Simulation summary

SrAu2P4 (Fddd), (001) surface, ending in half a plane of Sr over AuP2, from the bulk band edges by hybrid DFT (HSE06) -> ionization potential 2.86 eV
MgZn7O8 (Cm), (021) surface, ending in Zn4O4 over MgZn3O4, from the bulk band edges by DFT (r2SCAN) -> ionization potential 6.26 eV
BaCa6O(PO4)4 (R-3m), (01-12) surface, ending in 2 O over Ca, from the bulk band edges by hybrid DFT (HSE06) -> ionization potential 5.90 eV
Cd₃SeS₂(132) surface (#43), Cd₃SeS₂-terminated, with Cd₃SeS₂ beneath, from the bulk band edges by r2SCAN+rVV10 -> ionization potential 6.19 eV
Ca₅AgO₆(101̄) surface (#12), O-terminated, with Ca₅AgO₄ beneath, from the bulk band edges by DFT (r2SCAN) -> ionization potential 4.24 eV
K₂CdSb(SH)S₃(011) surface (#2), SH-terminated, with K beneath, from the bulk band edges by r2SCAN+rVV10 -> ionization potential 5.13 eV
zinc blende BeS(110) surface (#216), BeS-terminated, with BeS beneath, from the bulk band edges by DFT (r2SCAN) -> ionization potential 6.71 eV
Zn₃V₄(PO₄)₆(010) surface (#2), terminated by O (out of VO₃), with VO₂ (out of VO₃) and P beneath, from the bulk band edges by hybrid DFT (HSE06) -> ionization potential 7.13 eV
SrNi₂(PO₄)₂(010) surface (#2), NiO-terminated, with O, O, P and O beneath, from the bulk band edges by hybrid DFT (HSE06) -> ionization potential 7.62 eV
β-LaSc₃(BO₃)₄(011̄2) surface (#155), terminated by a half-occupied layer of O, with ScB, a half-occupied layer of O and O beneath, from the bulk band edges by DFT (r2SCAN) -> ionization potential 6.40 eV
ZnMnAl4Se8 (P-4), (100) surface, ending in 2 Se (out of 3 Se) over MnAl2, from the bulk band edges by hybrid DFT (HSE06) -> ionization potential 7.38 eV
Sr2IrO5 (Pnma), (100) surface, ending in SrO2 (out of SrIrO2) over O, Ir (out of SrIrO2) and O, from the bulk band edges by hybrid DFT (HSE06) -> ionization potential 6.17 eV
Y₂FeCrO₆(010) surface (#14), terminated by 2 O, with Y beneath, from the bulk band edges by hybrid DFT (HSE06) -> ionization potential 6.42 eV
Ba₂NiF₆(101) surface (#139), terminated by a half-occupied layer of F, with Ba beneath, from the bulk band edges by hybrid DFT (HSE06) -> ionization potential 7.89 eV
weberite-type Ag₂MgInF₇(011) surface, terminated by a half-occupied layer of F, with F and F beneath, from the bulk band edges by DFT (r2SCAN) -> ionization potential 6.82 eV
Ag₂GaAlTe₄(110) surface (#82), Te-terminated, with AgAl beneath, from the bulk band edges by r2SCAN+rVV10 -> ionization potential 5.27 eV
Bi₂O₂S(100) surface (#58), O-terminated, with Bi and S beneath, from the bulk band edges by DFT (r2SCAN) -> ionization potential 5.15 eV
Bi₁₄MoO₂₄(112) surface (#1), BiO-terminated, with Bi₂O₂ and Bi₂O₄ beneath, from the bulk band edges by DFT (r2SCAN) -> ionization potential 5.46 eV
NaNb₃O₈(110) surface (#72), terminated by 2 O, with O and Na₂Nb₂ beneath, from the bulk band edges by DFT (r2SCAN) -> ionization potential 6.63 eV
CaZn3(CO3)4 (R32), (11-23) surface, ending in O over 2 O and C, from the bulk band edges by hybrid DFT (HSE06) -> ionization potential 7.68 eV
TiSn₇O₁₆(100) surface (#71), terminated by 4 O, with TiSn₇O₈ beneath, from the bulk band edges by DFT (r2SCAN) -> ionization potential 8.15 eV
barium monoferrite (BaFe₂S₄), (100) surface, S-terminated, with S and BaFe₂ beneath, from the bulk band edges by DFT (r2SCAN) -> ionization potential 5.93 eV
W₂Se₃S(0001) surface (#187), S-terminated, with W beneath, from the bulk band edges by r2SCAN+rVV10 -> ionization potential 5.15 eV
In₃AlP₄(210) surface (#215), P-terminated, with 2 In beneath, from the bulk band edges by hybrid DFT (HSE06) -> ionization potential 5.18 eV